the reaction (CH3)3CNH2* → CH3C(CH2)(CH3)NH2* + H* on Ru(0001); optB88-vdW//rev-vdW-DF2 (remark: not checked against measurements); ΔE_r (each adsorbed species calculated separately): -0.15 eV
cleavage of hydrogen from surface-bound CH2N, with HCN and H both staying adsorbed, on θ-CuAl2(001) terminated by aluminum; RPBE//rev-vdW-DF2 (remark: not checked against measurements; the surface itself rearranges); ΔE_r (each adsorbed species calculated separately): 0.92 eV
HCl* → Cl* + H* on CO-precovered Ir(111) (5.8 CO/nm²), periodic surface cell of 1.03 square nanometres; RPBE//rev-vdW-DF2 (remark: not checked against measurements); ΔE_r (each adsorbed species calculated separately): -0.58 eV
a-Si3N4 surface at coverages of 4.3 nm⁻² for NH2 and 4.3 nm⁻² for NH, etch step (*N)2(*NH)SiF + HF(g) → (*N)2SiF2 + *NH2 (HF breaking the Si-N back bond (to *NH), with a neighbouring group of the surface as the proton's relay), 1.16 nm² slab cell, reaction at the Si with starting bonds of 1.61 Å to F and 1.70, 1.78 and 1.82 Å to N, of which the 1.70 Å one is cleaved; RPBE//r2SCAN+rVV10 (remark: not checked against measurements; one patch of a glass that a learned potential made; one site of one small amorphous model; other bonds change too; the surface is metastable, as it has a lower form); E(product) − E(separated reactants) at the best site found: 1.63 eV
a-SiO2 with a surface OH coverage of 4.1 per nm², reaction C6H4N3* + H2O → benzotriazole + OH* at a full inhibitor layer of benzotriazole (bound by benzotriazole + OH* → C6H4N3* + H2O; 2.1 per nm²), 1.45 nm² periodic slab model; optB88-vdW//r2SCAN+rVV10 (remark: r2SCAN+rVV10 missed its lab check on layers' densities and losses; one patch of a glass that a learned potential made; the slab has a lower form); reaction energy from the separated reactants to the adsorbed products: -0.94 eV; ΔE, separated reactants → separated products: -0.03 eV; E_des of the gaseous product: 0.91 eV
the reaction Al(CH3)Cl2* → AlCl2* + CH3* on Al-terminated Al3Ta(110); optB88-vdW//rev-vdW-DF2 (remark: this method puts whole depositions too far uphill); ΔE_r (each adsorbed species calculated separately): 0.65 eV
the reaction cyclo[C(CH2CH3)CH2CH2CHCH]* → EtCpH* + H* on Ni-terminated δ-Ni2Si(100) (axes b < a < c), EtCpH: 1-ethylcyclopentadiene; RPBE//rev-vdW-DF2 (remark: not checked against measurements); ΔE_r (each adsorbed species calculated separately): -0.18 eV
SiHF(ads) → SiH(ads) + F(ads) on Si-terminated Mo5Si3(110); rev-vdW-DF2 (remark: not checked against measurements); ΔE_r (each adsorbed species calculated separately): 0.30 eV
the reaction SiCl3OC(CH3)(CHC(CH3)(O))* → acac* + SiCl3* on Si-terminated MnP-type RhSi(011) (axes b < a < c), acac: acetylacetonate; optB88-vdW//rev-vdW-DF2 (remark: not checked against measurements; a lower, chelated state may have been missed); ΔE_r (each adsorbed species calculated separately): -0.16 eV
elementary step cyclo[CH2CH2CH2CH2CH]* → cyclo[CH2CH2CH2CHCH]* + H* on the Ni(111) surface; r2SCAN+rVV10//rev-vdW-DF2 (remark: not checked against measurements); ΔE_r (each adsorbed species calculated separately): -0.48 eV
Si32C16O48H32 supercell representing OSG (SiCOH) with one CH2 bridge per three oxygen bridges, reaction Si-O + NH3 → Si-NH2 + H-O of one molecule with one Si-O bond, at one Si–O–Si linkage of 131°, 1.62 Å breaking bond selected for a low-energy final state, target Si bonded to 4 O, leaving O to 2 Si; PBE0-D3(BJ) on r2SCAN+rVV10 geometries (remark: the same calculation in r2SCAN+rVV10 missed its lab check on reaction energies; the glass is a bond-switching model); energy change on reaction, starting from the free gas and the gas-free glass (negative when favoured): 0.16 eV
W (110), bare, reaction HfCl4 → HfCl3* + Cl* at a full inhibitor layer of 1,2,4-triazole (bound by triazole → C2H3N3*; 2.7 per nm²), less one molecule per cell,, 1.48 nm² periodic slab model; rev-vdW-DF2//r2SCAN+rVV10 (remark: not checked against measurements); reaction energy from the separated reactants to the adsorbed products: -2.90 eV